[DFT-r2SCAN] Ti4Nb4Zn [I4/mmm], neutral Zn-on-Nb antisite, 27-atom cell: average outward relaxation of the first-neighbor shell around the defect = -0.005 Å, largest host-atom relaxation distance = 0.182 Å
[DFT-r2SCAN] CuZrSiP [P4/nmm, tetragonal], neutral point defect V_Zr, 32-site supercell: average outward relaxation of the first-neighbor shell around the defect = -0.029 Å, largest host-atom relaxation distance = 0.073 Å
[DFT-r2SCAN] CsVF3 [Pm-3m], neutral Cs vacancy, 40-atom cell: average outward relaxation of the first-neighbor shell around the defect = 0.009 Å, largest host-atom relaxation distance = 0.051 Å
[DFT-r2SCAN] Zn6S3Se2Te [P3m1, trigonal], neutral point defect V_Zn (site 6 of 6), 36-site supercell: average outward relaxation of the first-neighbor shell around the defect = 0.000 Å, largest host-atom relaxation distance = 0.184 Å
[DFT-r2SCAN] Pb2NaKBr6 [R3, rhombohedral], neutral point defect Na_Pb (site 1 of 2), 30-site supercell: average outward relaxation of the first-neighbor shell around the defect = -0.016 Å, largest host-atom relaxation distance = 0.185 Å
[DFT-PBEsol] RuAgO4 [C2/c], neutral O vacancy (site 2 of 2), 24-atom cell: average outward relaxation of the first-neighbor shell around the defect = 0.378 Å, largest host-atom relaxation distance = 1.108 Å
[DFT-r2SCAN] SnPdTi6 [Pm-3, cubic], neutral point defect V_Sn, 32-site supercell: average outward relaxation of the first-neighbor shell around the defect = -0.021 Å, largest host-atom relaxation distance = 0.021 Å
[DFT-r2SCAN] TiW2Al5 [P4/mmm], neutral Al-on-Ti antisite, 32-atom cell: average outward relaxation of the first-neighbor shell around the defect = -0.040 Å, largest host-atom relaxation distance = 0.154 Å
[r2SCAN+D3(BJ)] ordered GaSe0.375S0.625 [P1, triclinic], neutral point defect V_Ga (site 3 of 8), 32-site supercell: average outward relaxation of the first-neighbor shell around the defect = -0.267 Å, largest host-atom relaxation distance = 1.329 Å
[DFT-r2SCAN] Al3RhNb2 [P6_3/mmc, hexagonal], neutral point defect V_Al, 36-site supercell: average outward relaxation of the first-neighbor shell around the defect = -0.038 Å, largest host-atom relaxation distance = 0.200 Å
[DFT-r2SCAN] SnGaMgN3 [Cc, monoclinic], neutral point defect V_Ga, 36-site supercell: average outward relaxation of the first-neighbor shell around the defect = 0.212 Å, largest host-atom relaxation distance = 0.263 Å
[DFT-r2SCAN] Cs2PdI2Br4 [I4/mmm], neutral Cs vacancy, 36-atom cell: average outward relaxation of the first-neighbor shell around the defect = 0.106 Å, largest host-atom relaxation distance = 0.295 Å